Calculated properties

Calculations on ReMgLa$_{2}$O$_{6}$ (P2$_{1}$/c) with r2SCAN yield a largest atomic moment of 1.39 μB, a magnetisation of 0.00 T and a lead of parallel spins over the best other order of -15 meV per magnetic atom.

With r²SCAN+rVV10, we obtain for EuTe (F$\bar{4}$3m) a largest atomic moment of 6.91 μB, a magnetisation of 0.84 T and a lead of parallel spins over the best other order of 3 meV per magnetic atom. Experiment gives EuTe (NaCl type, Fm-3m) an ordered moment of 6.94 μB (for Eu, extrapolated to 0 K).